Calculated properties

Sr2Li2BiSbTe6 (space group P-1), 2 + 2 superlattice
functional: DFT (r2SCAN)
remark: doubtful
hole conductivity effective mass (directional harmonic mean): 0.636 m_0

Al4Se3STe2 (space group Cm)
functional: DFT-PBEsol
remark: doubtful
hole conductivity effective mass (directional harmonic mean): 0.559 m_0

Ca2Sn4Se3S3 (space group P2/c), 2 + 2 superlattice
functional: DFT-PBEsol
remark: doubtful: the gap is so narrow that the bands may be inverted
hole conductivity effective mass (directional harmonic mean): 0.155 m_0

Ga2Se2S (space group I4_1md)
functional: DFT-PBEsol
hole conductivity effective mass (directional harmonic mean): 0.382 m_0
VRH shear modulus G: 10.38 GPa
aggregate Young's modulus Y (VRH): 27.61 GPa
second-order elastic constant C11: 71.28 GPa
second-order elastic constant C12: 13.88 GPa
second-order elastic constant C13: 9.05 GPa

Ge4SeSTe2 (space group Pm), 1 + 1 superlattice
functional: LAK
remark: doubtful: the gap is so narrow that the bands may be inverted
hole conductivity effective mass (directional harmonic mean): 0.280 m_0

LaBrClI (space group Pm), 3 + 3 superlattice
functional: hybrid DFT (HSE06)
hole conductivity effective mass (directional harmonic mean): 1.344 m_0

CsK2Au3As2 (space group R-3m)
functional: OFR2
hole conductivity effective mass (directional harmonic mean): 0.550 m_0

TiGeO4 (space group P21), 4 + 4 superlattice
functional: DFT (r2SCAN)
remark: doubtful
hole conductivity effective mass (directional harmonic mean): 3.555 m_0

Cu2InAlS2TeSe (space group P1), 2 + 2 superlattice
functional: DFT-PBEsol
hole conductivity effective mass (directional harmonic mean): 0.325 m_0

Y2TaNbO8 (space group I-4), 1 + 1 superlattice
functional: DFT-PBEsol
remark: doubtful
hole conductivity effective mass (directional harmonic mean): 1.933 m_0

SnSeS (space group Pc), 2 + 2 superlattice
functional: DFT (r2SCAN)
hole conductivity effective mass (directional harmonic mean): 0.678 m_0

HfSiO4 (space group I4_1/amd)
functional: DFT (r2SCAN)
hole conductivity effective mass (directional harmonic mean): 2.287 m_0

Rb2Pt3Se2S2 (space group Fmm2), 1 + 1 superlattice
functional: DFT-PBEsol
hole conductivity effective mass (directional harmonic mean): 0.831 m_0
highest zone-center phonon frequency of the computed cell: 348.6 cm-1

SnGeSi6 (space group I-4), 1 + 1 superlattice
functional: SCAN
hole conductivity effective mass (directional harmonic mean): 0.197 m_0

IrSnS (space group P2_1/c)
functional: hybrid DFT (HSE06)
hole conductivity effective mass (directional harmonic mean): 0.370 m_0

Ba2AlGaSn2H2 (space group P3m1), 1 + 1 superlattice
functional: r2SCAN+D3(BJ)
hole conductivity effective mass (directional harmonic mean): 0.125 m_0

ScInN2 (space group Pmm2), 3 + 3 superlattice
functional: DFT-PBEsol
hole conductivity effective mass (directional harmonic mean): 0.556 m_0
VRH shear modulus G: 47.00 GPa
aggregate Young's modulus Y (VRH): 127.0 GPa
Poisson's ratio from the Hill-averaged bulk and shear moduli: 0.351
polycrystalline longitudinal sound velocity: 6.237 km s⁻¹
shear sound speed (polycrystalline): 2.991 km s⁻¹

ZnCN2 (space group R-3m)
functional: DFT (r2SCAN)
remark: doubtful
hole conductivity effective mass (directional harmonic mean): 0.875 m_0

CdSiAsP (space group P-4), 2 + 2 superlattice
functional: DFT (r2SCAN)
hole conductivity effective mass (directional harmonic mean): 0.242 m_0

BaCaZn2Bi2H2 (space group Pm), 2 + 2 superlattice
functional: DFT-PBEsol
hole conductivity effective mass (directional harmonic mean): 0.079 m_0

CdHgC2N4 (space group R-3m), 1 + 1 superlattice
functional: r2SCAN+D3(BJ)
remark: doubtful
hole conductivity effective mass (directional harmonic mean): 0.670 m_0

CaLaCuSe3 (space group P21/m)
functional: SG4
remark: doubtful
hole conductivity effective mass (directional harmonic mean): 0.981 m_0

PbSnTeSe (space group Cm)
functional: r2SCAN+rVV10
hole conductivity effective mass (directional harmonic mean): 0.205 m_0

K2Au4AsP (space group Pc), 2 + 2 superlattice
functional: DFT-PBEsol
remark: doubtful: the gap is so narrow that the bands may be inverted
hole conductivity effective mass (directional harmonic mean): 0.136 m_0